MgZnGe (space group P63/mmc)
functional: r2SCAN meta-GGA
lattice constant a: 4.150 Å
c-axis lattice parameter: 7.481 Å
density ρ: 4.831 g/cc
mean distance to the closest neighbouring atom: 2.611 Å

rhombohedral ReF₆ (space group R3̄), at a pressure of 1 GPa
functional: HSE06+D3(BJ)
largest single-site spin moment (m_max): 0.533 Bohr magnetons

orthorhombic MgScPt₄Ga₂ (space group Amm2)
functional: GGA-PBEsol
mean atomic volume: 16 Å3/atom

tetragonal NbCoSe₂ (space group P4̄m2)
functional: rVV10
remark: doubtful
magnetocrystalline anisotropy energy (positive for an easy axis): -0.045 meV atom⁻¹

tetragonal Mn₅Fe₂Co₃ (space group P4/mmm)
functional: GGA-PBEsol
density ρ: 8.570 g/cc
mean distance to the closest neighbouring atom: 2.414 Å
lattice constant a: 2.792 Å
c-axis lattice parameter: 13.99 Å
Co-site bond length averaged over the 14 nearest neighbours: 2.586 Å

rhombohedral Ag₃Cu₂NiIn₂ (space group R3m)
functional: GGA-PBEsol
electronic DOS in a window of about ±0.2 eV centered on the Fermi energy: 0.304 states/eV per atom

W2MoS2Se2Te2 (space group P3m1)
functional: HSE06+D3(BJ)
remark: doubtful
calculated lowest direct bandgap: 0.536 eV

CaLaSn4 (space group F-43m)
functional: GGA-PBEsol
remark: doubtful
electronic DOS in a window of about ±0.2 eV centered on the Fermi energy: 0.746 states/eV per atom

tetragonal Sr₂Li₂STeF₂ (space group P4mm)
functional: rev-vdW-DF2
m_e*: 0.44 m₀

orthorhombic Sr₂Pd₂Al (space group Fdd2), (001) biaxial strain, ε = +2%
functional: SCAN
electronic DOS in a window of about ±0.2 eV centered on the Fermi energy: 0.504 states/eV per atom

Sn3Ge3Si2 (space group R3m)
functional: r2SCAN meta-GGA
electronic DOS in a window of about ±0.2 eV centered on the Fermi energy: 0.121 states/eV per atom

tetragonal MnRh₂Ge₄ (space group P4/mmm)
functional: optB88-vdW
remark: doubtful: it includes the strain energy of another functional's geometry
E_form: 0.0 eV/atom

cubic NbFe₂ (space group Fd3̄m), ferromagnetic (001) sheets with alternating magnetization
functional: LAK
remark: doubtful: it includes the strain energy of another functional's geometry
total energy with respect to the ferromagnetically initialised solution: 284.7 meV per Fe atom

hexagonal InB₂ (space group P6/mmm)
functional: GGA-PBEsol
B_0: 123 GPa

tetragonal RbKCdO₂ (space group I4mm), +3% (001) biaxial strain, out-of-plane dimension fixed
functional: GGA-PBEsol
calculated band gap E_g: 1.6 eV

trigonal Li₃LuAs₂ (space group P3̄m1)
functional: GGA-PBEsol
remark: without LO-TO splitting
maximum zone-center phonon frequency (no LO-TO splitting): 464 cm^-1